[rev-vdW-DF2] the reaction Sc(CH3C(CH2)CH3)I2* → ScI2* + CH3C(CH2)CH3* on Al/Sc-terminated Al3Sc(111): length of the breaking Sc-C bond in the transition state = 3.44 angstrom, absolute value of the transition-state imaginary frequency, frozen slab = 24 cm^-1, net charge on the adsorbate at the saddle point (Bader partitioning) = -1.05 e, ZPE difference between transition state and initial state = -0.05 eV